Computed values

At the r²SCAN with HSE06 band edges level, a N substitutional on O (N_O) in t-HfO2 (in the growth that favours it most, with chemical potentials relative to the elements of -1.03 eV for N and -3.99 eV for O) (remark: an unsure finite-size correction; not checked against measurements) shows a ΔEf(q = +5) with the Fermi energy at the VBM of -7.55 eV.

At the r²SCAN with HSE06 band edges level, a La substitutional on Si (La_Si) in ordered Ge0.25Si0.75 (space group P-4m2, no. 115) (an ordered alloy, on the 2g site with 2 Si + 2 Ge neighbours at a mean 2.38 Å, in the growth that favours it most, with chemical potentials relative to the elements of -2.26 eV for La and 0 eV for Si) (remark: not converged with the cell's size; the defect may not keep this charge in a larger cell; not checked against measurements) shows a ΔEf(q = +2) with the Fermi energy at the VBM of 4.57 eV and a ΔEf(q = -2) with the Fermi energy at the VBM of 6.65 eV.

At the r²SCAN with HSE06 band edges level, an Y substitutional on Sc (Y_Sc) in ordered Sc0.125Al0.875N (space group Cm, no. 8) (an ordered alloy, in the growth that favours it most, with chemical potentials relative to the elements of -2.89 eV for Y and -3.33 eV for Sc) (remark: the host itself is unstable; the chemical potentials are unsure; not checked against measurements) shows a ΔEf(q = 0) with the Fermi energy at the VBM of 1.06 eV, a ΔEf(q = -1) with the Fermi energy at the VBM of 6.63 eV, a ΔEf(q = -2) with the Fermi energy at the VBM of 12.46 eV and a defect formation energy E^f for a mid-gap Fermi level of 1.06 eV.

According to r²SCAN with HSE06 band edges, a Li substitutional on Zn (Li_Zn) in zinc blende ZnSe (in the growth that favours it most, with chemical potentials relative to the elements of -2.15 eV for Li and -1.7 eV for Zn) (remark: not checked against measurements) has a ΔEf(q = +1) with the Fermi energy at the VBM of 1.47 eV, a ΔEf(q = -1) with the Fermi energy at the VBM of 1.20 eV and a defect formation energy E^f for a mid-gap Fermi level of -0.01 eV.

At the r²SCAN with HSE06 band edges level, Ni on Si's site in 3C-SiC (space group F-43m) (in the growth that favours it most, with chemical potentials relative to the elements of -0.49 eV for Ni and -0.59 eV for Si) (remark: not checked against measurements) shows a ΔEf(q = +2) with the Fermi energy at the VBM of 2.90 eV, a ΔEf(q = +1) with the Fermi energy at the VBM of 3.37 eV, a ΔEf(q = 0) with the Fermi energy at the VBM of 4.27 eV, a ΔEf(q = -1) with the Fermi energy at the VBM of 5.62 eV, a ΔEf(q = -2) with the Fermi energy at the VBM of 8.37 eV and a defect formation energy E^f for a mid-gap Fermi level of 4.27 eV.

According to r²SCAN with HSE06 band edges, an interstitial Si atom (Si_i) in monoclinic ZrO2 (space group P21/c, no. 14) (in the growth that favours it most, with chemical potentials relative to the elements of -0.02 eV for Si) (remark: a lower state may be missing; not checked against measurements) has a ΔEf(q = +3) with the Fermi energy at the VBM of -6.39 eV, a ΔEf(q = +2) with the Fermi energy at the VBM of -3.85 eV, a ΔEf(q = +1) with the Fermi energy at the VBM of 0.83 eV and a ΔEf(q = 0) with the Fermi energy at the VBM of 4.99 eV.

According to r²SCAN+rVV10 with HSE06 band edges, an interstitial Al atom (Al_i) in 2H-MoSe2 (space group P63/mmc, no. 194) (in the growth that favours it most, with chemical potentials relative to the elements of -0.82 eV for Al) (remark: a lower state may be missing; not checked against measurements) has a ΔEf(q = +2) with the Fermi energy at the VBM of 1.40 eV, a ΔEf(q = +1) with the Fermi energy at the VBM of 1.80 eV and a defect formation energy E^f for a mid-gap Fermi level of 2.49 eV.

According to r²SCAN with HSE06 band edges, H on C's site in C (space group Fd-3m) (in the growth that favours it most, with chemical potentials relative to the elements of -0.71 eV for H and 0.12 eV for C) (remark: not checked against measurements) has a ΔEf(q = +1) with the Fermi energy at the VBM of 5.43 eV, a ΔEf(q = 0) with the Fermi energy at the VBM of 6.12 eV, a ΔEf(q = -1) with the Fermi energy at the VBM of 8.65 eV and a defect formation energy E^f for a mid-gap Fermi level of 6.00 eV.